formula; space group; functional; compression modulus [GPa]
Sc3CoAu2; P4/mmm; DFT (PBEsol); 118
monoclinic CdSnZn2Te4; C2/m, monoclinic; PET-OMat-S (machine-learned potential); 47
cubic ordered NpAs0.25P0.75; Im-3m, cubic; DFT (PBEsol); 114
CuAgBiO4; P-1; SevenNet-0 (machine-learned potential); 111